Compound; Space group; Case; Functional; Result
monoclinic Mo2CoS4(001) surface; C2/m; slab thickness = 10.8 Å; DFT (PBE); "⟨dNN⟩ 2.271 angstrom; separation of the film's two opposite outermost atomic planes 10.46 angstrom; shortest interatomic distance 2.108 angstrom"
rhombohedral TaNbCN(11-20) surface; R3m; slab thickness = 7.8 Å; DFT (PBEsol); "⟨dNN⟩ 2.092 angstrom; separation of the film's two opposite outermost atomic planes 6.330 angstrom; shortest interatomic distance 2.055 angstrom"
rhombohedral NaCrSe2(11-20) surface; R-3m; slab thickness = 5.6 Å; DFT (PBEsol); "⟨dNN⟩ 2.559 angstrom; separation of the film's two opposite outermost atomic planes 4.281 angstrom; shortest interatomic distance 2.399 angstrom"
trigonal TlAlPAs(11-20) surface; P3m1; slab thickness = 6.2 Å; r2SCAN meta-GGA; "⟨dNN⟩ 2.440 angstrom; separation of the film's two opposite outermost atomic planes 4.903 angstrom; shortest interatomic distance 2.327 angstrom"
NaTl (sodium thallide); -; film, in (110) orientation,, t ≈ 8 Å, outermost Na atoms replaced with Pb; DFT (PBE); "⟨dNN⟩ 3.319 angstrom; distance between the outermost atomic planes 5.885 angstrom; dNN between a substituted site and the rest of the film 3.300 angstrom"
orthorhombic ordered NbAs0.5P0.5(010) surface; Imm2; slab thickness = 5.1 Å; DFT (PBEsol); "⟨dNN⟩ 2.498 angstrom; separation of the film's two opposite outermost atomic planes 3.408 angstrom; shortest interatomic distance 2.443 angstrom"
W2Si3Ge; Amm2; (010) surface, 4.6 Å film; DFT (PBE); "⟨dNN⟩ 2.571 angstrom; separation of the film's two opposite outermost atomic planes 3.214 angstrom; shortest interatomic distance 2.534 angstrom"
rhombohedral ScInO3(11-20) surface; R3c; slab thickness = 8.0 Å; DFT-LDA; "⟨dNN⟩ 2.028 angstrom; separation of the film's two opposite outermost atomic planes 6.854 angstrom; shortest interatomic distance 1.969 angstrom"
monoclinic W3S5Se; Cm; 2D form, number of layers: 2; PBE+D3(BJ); "⟨dNN⟩ 2.421 angstrom; distance between the outermost atomic planes 9.462 angstrom; mean spacing of neighbouring layers 6.138 angstrom"
hexagonal Co3Ge2(11-20) surface; P-6m2; slab thickness = 3.9 Å; DFT (PBEsol); "⟨dNN⟩ 2.365 angstrom; separation of the film's two opposite outermost atomic planes 2.319 angstrom; shortest interatomic distance 2.348 angstrom"
rock-salt hafnium nitride(001) surface; Fm-3m; slab thickness = 13.6 Å; DFT (PBE); "⟨dNN⟩ 2.223 angstrom; separation of the film's two opposite outermost atomic planes 11.54 angstrom; shortest interatomic distance 2.130 angstrom"
tetragonal MgO (magnesium oxide); P4_2/mnm; (100) facet, slab thickness = 11.1 Å; DFT (PBE); "⟨dNN⟩ 1.924 angstrom; separation of the film's two opposite outermost atomic planes 8.656 angstrom; shortest interatomic distance 1.870 angstrom"
beta-cristobalite silica(110) surface; I-42d; slab thickness = 5.3 Å; DFT (PBEsol); "⟨dNN⟩ 1.629 angstrom; separation of the film's two opposite outermost atomic planes 2.064 angstrom; shortest interatomic distance 1.617 angstrom"
PdNi3Si4; P21/m; (010) surface, 5.1 Å film; DFT (PBE); "⟨dNN⟩ 2.267 angstrom; separation of the film's two opposite outermost atomic planes 3.486 angstrom; shortest interatomic distance 2.215 angstrom"
orthorhombic VCoCu(010) surface; Imm2; slab thickness = 3.5 Å; DFT (PBEsol); "⟨dNN⟩ 2.336 angstrom; separation of the film's two opposite outermost atomic planes 2.420 angstrom; shortest interatomic distance 2.281 angstrom"
orthorhombic Hf2Mo2CN(100) surface; Cmmm; slab thickness = 3.5 Å; DFT (PBEsol); "⟨dNN⟩ 2.089 angstrom; separation of the film's two opposite outermost atomic planes 2.533 angstrom; shortest interatomic distance 2.006 angstrom"
L10 NiZn(110) surface; -; slab thickness = 7.7 Å; DFT (PBE); "⟨dNN⟩ 2.486 angstrom; separation of the film's two opposite outermost atomic planes 5.959 angstrom; shortest interatomic distance 2.444 angstrom"
trigonal LiIn2(0001) surface; P-3m1; slab thickness = 21.7 Å; DFT (PBE); "⟨dNN⟩ 3.028 angstrom; separation of the film's two opposite outermost atomic planes 19.42 angstrom; shortest interatomic distance 2.996 angstrom"
monoclinic IrCo2(001) surface; C2/c; slab thickness = 10.4 Å; DFT (PBE); "⟨dNN⟩ 2.525 angstrom; separation of the film's two opposite outermost atomic planes 8.335 angstrom; shortest interatomic distance 2.500 angstrom"
orthorhombic Ti2NbCN2(001) surface; Immm; slab thickness = 18.3 Å; DFT (PBEsol); "⟨dNN⟩ 2.104 angstrom; separation of the film's two opposite outermost atomic planes 16.68 angstrom; shortest interatomic distance 2.019 angstrom"
La2AgCuSi2; P-6m2; (11-20) surface, 8.5 Å film; DFT (PBEsol); "⟨dNN⟩ 2.595 angstrom; separation of the film's two opposite outermost atomic planes 6.503 angstrom; shortest interatomic distance 2.322 angstrom"
orthorhombic TiVO4(010) surface; Cmmm; slab thickness = 12.9 Å; DFT-LDA; "⟨dNN⟩ 1.849 angstrom; separation of the film's two opposite outermost atomic planes 12.19 angstrom; shortest interatomic distance 1.759 angstrom"
Ni (nickel); -; film, in (110) orientation,, t ≈ 9 Å, outermost Ni atoms replaced with Co; DFT (PBE); "⟨dNN⟩ 2.409 angstrom; distance between the outermost atomic planes 7.256 angstrom; dNN between a substituted site and the rest of the film 2.394 angstrom"
C40 vanadium disilicide(0001) surface; P6_422; slab thickness = 4.2 Å; DFT (PBEsol); "⟨dNN⟩ 2.434 angstrom; separation of the film's two opposite outermost atomic planes 2.325 angstrom; shortest interatomic distance 2.434 angstrom"